Simulation summary

With DFT (LDA), we obtain for LiMgAu8Zn2Ga4 (I4/mmm) a density of states N(E) averaged over approximately EF ± 0.4 eV of 0.274 states/eV per atom.

With SOGGA11, we obtain for CSe2 (P-3m1) a density of states N(E) averaged over approximately EF ± 0.2 eV of 0.574 states/eV per atom and a Fermi-surface average of vF of 6.295 10⁵ m/s.